Within r2SCAN, a (100)-oriented tetragonal Nb$_3$TiC$_2$N$_2$ surface (I4/mmm) (6.6 Å film) is found to have a mean nearest-neighbor separation of 2.117 Å, a z$_{max}$ − z$_{min}$ of the slab's atomic positions of 4.681 Å and a minimum nearest-neighbour distance of 2.015 Å.

Within HSE06, a (100)-oriented orthorhombic Al$_2$InAs$_3$ surface (Pmn2$_1$) (8.2 Å film) is found to have a mean nearest-neighbor separation of 2.468 Å, a z$_{max}$ − z$_{min}$ of the slab's atomic positions of 6.950 Å and a minimum nearest-neighbour distance of 2.426 Å.

Within r2SCAN, the (10-11) surface of CaZn2P2 (P-3m1) (9.2 Å film) is found to have a mean nearest-neighbor separation of 2.464 Å, a z$_{max}$ − z$_{min}$ of the slab's atomic positions of 8.903 Å and a minimum nearest-neighbour distance of 2.305 Å.

Within r2SCAN, a (110)-oriented tetragonal Cu$_5$Mo surface (P4/mmm) (5.4 Å film) is found to have a mean nearest-neighbor separation of 2.490 Å, a z$_{max}$ − z$_{min}$ of the slab's atomic positions of 3.527 Å and a minimum nearest-neighbour distance of 2.482 Å.